DFT results

* K2PuCl4F2 (P-1, no. 2): r2SCAN+U Bader volume averaged over K sites 21.1 Å^3, Bader volume averaged over Pu sites 17.6 Å^3, Bader volume averaged over Cl sites 34.5 Å^3, Bader volume averaged over F sites 17.1 Å^3
* La3Rh2Ga2 (Pbcm, no. 57): r2SCAN Bader volume averaged over La sites 23.8 Å^3, Bader volume averaged over Rh sites 23.7 Å^3, Bader volume averaged over Ga sites 22.9 Å^3
* HoNiGa (Pnma, no. 62): r2SCAN Bader volume averaged over Ho sites 16.1 Å^3, Bader volume averaged over Ni sites 17.8 Å^3, Bader volume averaged over Ga sites 18.3 Å^3
* Li2AgBiF6 (R3, no. 146): r2SCAN Bader volume averaged over Li sites 2.8 Å^3, Bader volume averaged over Ag sites 17.9 Å^3, Bader volume averaged over Bi sites 17.6 Å^3, Bader volume averaged over F sites 12.9 Å^3
* Sr2BiInO6 (P21/c): r2SCAN Bader volume averaged over Sr sites 16.4 Å^3, Bader volume averaged over Bi sites 12.3 Å^3, Bader volume averaged over In sites 11.4 Å^3, Bader volume averaged over O sites 14.3 Å^3
* EuSnP (P4/nmm, no. 129): r2SCAN+rVV10 Bader volume averaged over Eu sites 20.0 Å^3, Bader volume averaged over Sn sites 27.7 Å^3, Bader volume averaged over P sites 30.4 Å^3
* CaPdCd (Pnma, no. 62): r2SCAN Bader volume averaged over Ca sites 14.5 Å^3, Bader volume averaged over Pd sites 28.4 Å^3, Bader volume averaged over Cd sites 24.0 Å^3
* Zr5MnFe4 (P4/mmm, no. 123): r2SCAN Bader volume averaged over Zr sites 15.0 Å^3, Bader volume averaged over Mn sites 19.9 Å^3, Bader volume averaged over Fe sites 18.2 Å^3